First-principles data

Task: estimate the HSE06 ΔSCF on r²SCAN+rVV10 geometries result for a C atom (in a molecule with no bond to the surface; bonded to N and 2 C; C-N 1.36 Å, C-C 1.39 to 1.41 Å) of intact adsorbed benzotriazole on amorphous SiO2 surface with Si-CH3 species at an areal density of 4.1 nm⁻² (coverage 0.69 per nm²) (remark: not checked against measurements; one small patch, and a learned potential made the glass).
Answer: core-level C 1s binding-energy shift (relative to C bonded to N and 2 C in gaseous benzotriazole, 1.36, 1.39 and 1.41 Å from its heavy neighbours) -1.33 eV